When antifluorite Rb2S [Fm-3m] is calculated with DFT-HSE06, the heat of formation is -1.09 eV/atom. In the lab, Rb2S (Fm-3m) shows a formation enthalpy of -365 kJ/mol (298 K).

When Tl2TeCl4 [I4/mmm] is calculated with DFT-r2SCAN, the heat of formation is -0.92 eV/atom.

We ran DFT-PBE on Ta3B2As2 [P-6m2] and found that its heat of formation is -0.58 eV/atom.

When ScNiSi [P-62m] is calculated with DFT-r2SCAN, the heat of formation is -0.84 eV/atom.

When Ni3Pb2Bi2 [R-3m] is calculated with DFT-r2SCAN, the heat of formation is 0.17 eV/atom.

When HfMnCo2H [P42/mmc] is calculated with DFT-r2SCAN, the heat of formation is -0.29 eV/atom.

We ran DFT-r2SCAN on UTa3C2N2 [P-3m1] and found that its heat of formation is -1.04 eV/atom.

We ran DFT-r2SCAN on Rb2PtO2 [Immm] and found that its heat of formation is -1.15 eV/atom.

When YMg3N3 [R-3m] is calculated with DFT-r2SCAN, the heat of formation is -1.17 eV/atom.

We ran DFT-PBE on YbMgAg [Pnma] and found that its heat of formation is -0.29 eV/atom.

When Li2ZnO2 [I4/mmm] (without spin polarization) is calculated with DFT-r2SCAN, the heat of formation is -1.66 eV/atom.

We ran DFT-r2SCAN on MgRhGe [P4/nmm] and found that its heat of formation is -0.57 eV/atom.

We ran r2SCAN+rVV10 on Ag2CdBr4 [I-4] and found that its heat of formation is -0.62 eV/atom.

We ran r2SCAN+rVV10 on Sn2VWO6 [P1] and found that its heat of formation is -2.01 eV/atom.

We ran DFT-r2SCAN on K2(ClO2)(ClO4) [P21/m] and found that its heat of formation is -0.75 eV/atom. In the lab, KClO3 (monoclinic, P21/m) shows a formation enthalpy of -93.5 kcal/mol (298 K).

When Hf3AuN [Pm-3m] is calculated with DFT-PBE, the heat of formation is -0.91 eV/atom.